Computed values

crystal & symmetry & system & functional & result \\
\hline
Y₄AsP₂Se & P2/m & ε_biax = +1.5% in the (001) plane, all other strains zero & BEEF-vdW & D(E) averaged from about 0.2 eV below to about 0.2 eV above EF 0.236 states/eV per atom; E_strain 6.070 meV atom⁻¹; mean in-plane normal stress in the tension-positive convention 2.693 GPa \\
GaZn₂Nb & P4/mmm & - & HSE06 & D(E) averaged from about 0.2 eV below to about 0.2 eV above EF 0.174 states/eV per atom; mean carrier speed at the Fermi energy 8.909 10⁵ m/s \\
PtAg & Pmmn & - & mBEEF & D(E) averaged from about 0.2 eV below to about 0.2 eV above EF 0.366 states/eV per atom; mean carrier speed at the Fermi energy 8.720 10⁵ m/s \\
Al₃Ru₂Ca & P4/mmm & - & PBEsol & D(E) averaged from about 0.2 eV below to about 0.2 eV above EF 0.588 states/eV per atom; shear modulus (VRH average) 72.72 GPa; Hill-averaged Young's modulus 179.2 GPa; elastic stiffness coefficient c11 221.6 GPa; elastic stiffness coefficient c12 69.17 GPa; elastic stiffness coefficient c13 73.09 GPa \\
Nb3TiMo4 & P4/mmm & - & PBEsol & D(E) averaged from about 0.2 eV below to about 0.2 eV above EF 0.897 states/eV per atom; shear modulus (VRH average) 66.66 GPa; Hill-averaged Young's modulus 181.6 GPa; elastic stiffness coefficient c11 360.1 GPa; elastic stiffness coefficient c12 148.2 GPa; elastic stiffness coefficient c13 151.1 GPa \\
Ga₅IrSc & P4/mmm & - & WC & D(E) averaged from about 0.2 eV below to about 0.2 eV above EF 0.315 states/eV per atom \\
Mo₂TaSi₂C₅ & P3m1 & - & vdW-DF3-opt2 & D(E) averaged from about 0.2 eV below to about 0.2 eV above EF 0.442 states/eV per atom \\
NiHfTi & Fmmm & - & HSE06 & D(E) averaged from about 0.2 eV below to about 0.2 eV above EF 0.674 states/eV per atom \\
Ti₃C₂N & I4/mmm & - & LDA & D(E) averaged from about 0.2 eV below to about 0.2 eV above EF 0.260 states/eV per atom \\
Pd₂PtMg & P4/mmm & - & LDA & D(E) averaged from about 0.2 eV below to about 0.2 eV above EF 0.976 states/eV per atom; mean carrier speed at the Fermi energy 3.824 10⁵ m/s; shear modulus (VRH average) 65.06 GPa; Hill-averaged Young's modulus 175.0 GPa; elastic stiffness coefficient c11 236.7 GPa; elastic stiffness coefficient c12 153.6 GPa \\
SnCdLi₂ & F-43m & - & r2SCAN & D(E) averaged from about 0.2 eV below to about 0.2 eV above EF 0.049 states/eV per atom \\
TaMo2SiC4 & P3m1 & - & PBEsol & D(E) averaged from about 0.2 eV below to about 0.2 eV above EF 0.123 states/eV per atom; shear modulus (VRH average) 71.30 GPa; Hill-averaged Young's modulus 193.4 GPa; elastic stiffness coefficient c11 357.9 GPa; elastic stiffness coefficient c12 277.0 GPa; elastic stiffness coefficient c13 130.7 GPa \\